Simulation summary

trigonal CoMnNi (P3m1), under biaxial strain of +3% in the (0001) plane | MACE-MPA-0 (machine-learned potential) | cell volume per atom 11 Å³/atom
monoclinic AsNb5P5Ta (Cm), applied [001]–[010] shear of +1.5% | PET-MAD-S 1.6 (machine-learned potential) | strain energy 1.766 meV atom⁻¹ | shear stress component 2.330 GPa
TaNb3C4 (Pmmm), +1.5% uniaxial strain along [001] | r²SCAN | computed band gap 0.0 eV
CuAu-I ordered As2GaIn, under biaxial strain of -0.8% in the (001) plane | HSE | computed minimum direct band gap 0.702 eV [expt.: Ga0.5In0.5As (alloy, F-43m): band gap 0.72 eV (polycrystal, 300 K, direct, n = 5e16 to 2.5e18 cm-3, photoconductivity)]
trigonal N2ScY (P3m1) | PET-MAD-S 1.6 (machine-learned potential) | lowest q = 0 optical phonon frequency ν_opt (minus sign if imaginary) 77.66 cm^-1
orthorhombic TaW2 (Fmmm), under biaxial strain of +1.5% in the (001) plane | GGA-PBE | lowest q = 0 optical phonon frequency ν_opt (minus sign if imaginary) 119.5 cm^-1
monoclinic Al6NbTa (C2/m) | SCAN | computed band gap 0.0 eV
CdGe2Cl6 (P-3m1) | rev-vdW-DF2 | electron effective mass 0.48 m_e
Bi2GeTe4, atomically thin sheet, under an in-plane biaxial strain of +3% | GGA-PBEsol | computed band gap 0.7 eV
hexagonal AlCTiW (P-6m2), at 8 GPa | GGA-PBEsol | cell volume per atom 13 Å³/atom
monoclinic InN6Sc5 (P2/m), under biaxial strain of +2.4% in the (001) plane, other dimensions fixed | WC | electron effective mass 0.27 m_e
PbHg6Se7 (R3m), on the lattice of PbHg6S7 | GGA-PBE | average nearest-neighbor distance 2.619 Å | d_avg (Se site to first-shell neighbours) 2.630 Å